Calculated properties

Task: estimate the HSE06 ΔSCF on r²SCAN geometries result for an In atom (neighbours O at 2.12, 2.15, 2.19 and 2.21 Å; H at 1.80 Å; nearest metal Ga at 3.31 Å; 1.8 Å from the defect) at an O vacancy holding one H (charge +1; as H on metal; the missing O was bonded to 1 In and 2 Ga; nearest metals In at 2.0 Å, Ga at 2.7 Å, Ga at 2.9 Å, Zn at 3.2 Å and Zn at 3.3 Å) in low-density amorphous InGaZnO4 (4.75 g/cm³) (remark: not checked against measurements; a learned potential made the glass; includes a lasting rearrangement of the glass; without the cell's charged background, about 0.2 eV higher per unit of positive charge).
Answer: In 3d core-level shift (CLS) from the mean In binding energy in the pristine film 0.09 eV